r2SCAN meta-GGA gives cleavage through a sheet of interstitial H in the (100) plane of Ga2O3 (space group C2/m) (β-gallia-type structure, axes b < c < a, β = 104°, 11.29 H per nm² or 2 per primitive cell of the plane, neutral cell, cut between atomic planes 1.83 Å apart, with O outermost on both sides, with H on the relaxed surface after cleaving) a lower of the 2 different partial charges on hydrogen from Bader analysis of -0.01 e, a higher of the 2 distinct H Bader charges of 0.02 e, a closest H–H separation of 0.746 Å, a H height above the topmost host atom (lower of 2 distinct values) of 2.37 Å and a Δz of H above the topmost host-lattice atom (upper of 2 unique values) of 2.39 Å.
r2SCAN meta-GGA gives V_O containing one H in amorphous In_1Ga_1Sn_1O_x (defect charge 0, H bridging In and Sn at 1.86 and 1.94 Å respectively, H to nearest O 2.50 Å) (remark: a learned potential made the glass) a q_Bader(H) of -0.45 e.
r2SCAN meta-GGA gives cleavage through a sheet of interstitial H in the (110) plane of Nb (space group #229) (H coverage 3.24 atoms nm⁻² or 1 per 4 primitive 1×1 cells of the plane, no net cell charge, cut through a 2.34 Å interlayer gap, H embedded in the bulk before separation) a net Bader charge of hydrogen of -0.68 e, a shortest hydrogen-niobium distance of 1.922 Å and a dilation normal to the plane of the sheet of 0.09 Å.
r2SCAN meta-GGA gives V_O containing one H in amorphous In_3Al_1Zn_2O_x (Q = 0, H coordination: 1 × Zn at 1.93 Å, 2 × In at 2.05, 2.11 Å, H to nearest O: 2.76 Å) (remark: a learned potential made the glass) a q_Bader(H) of -0.49 e.
r2SCAN meta-GGA gives an extra H atom in amorphous Ru70Ta30 (in one cell, at the highest saddle of the easiest endless path, with nearby atoms Ru 1.74, Ta 2.07, Ta 2.15, Ta 2.49 Å away) (remark: a learned potential made the glass) a Bader effective charge of H of -0.32 e, an est. partial vol. of H of 1.7 Å3 and a max. host atom displacement (Ru moves most) of 0.28 Å.